[B3LYP-D4/C-PCM with no outer waters] [Ce(C2H5O7P2)(OH)(H2O)5]− in water, square antiprismatic, doublet, ligand bound by 2 phosphoryl O, protonated at alcohol O and phosphoryl O; ligand, in any protonation state: 1-hydroxyethane-1,1-diphosphonate: shortest bond length from Ce to the ligand's phosphoryl O = 2.388 Å, longest bond length from Ce to the ligand's phosphoryl O = 2.395 Å, Ce–OH bond length = 2.383 Å, distance from Ce to the nearest coordinated water oxygen = 2.602 Å, longest Ce–OH2 bond length = 2.923 Å